Simulation summary

At the HSE06 level, the hydrogen interstitial (H_i) in the vicinity of the SiO2–4H-SiC(1-100) interface (on the a-SiO2 side, 1.8 Å from interface 2, bonds: 1 O at charge +1, 1 C at charge -1) (remark: one site in one model; the H stays a proton, with its electrons on the stack's own atoms; this method missed its lab check) shows a transition level above valence band of 4H-SiC (+1/0) of 0.93 eV, a transition level below conduction band of 4H-SiC (+1/0) of 2.20 eV, a transition level above valence band of amorphous SiO2 (+1/0) of 3.38 eV and a transition level below conduction band of amorphous SiO2 (+1/0) of 4.09 eV.
According to HISS, a Si vacancy near the interface of Al2O3 on 4H-SiC(0001) (4.0 Å into the 4H-SiC from interface 2, the C face, (000-1), of 4H-SiC against Al2O3, at a site bonded to 4 C) (remark: one site in one model; the defect moves or rebonds away from this site; includes a wider rearrangement of the stack; involves a charge that breaks a bond of the interface's own; not converged with the cell's size; the same calculation in HSE06 missed its lab check) has a transition level above valence band of 4H-SiC (+2/-2) of 1.46 eV and a transition level above valence band of 4H-SiC (-2/-3) of 2.64 eV.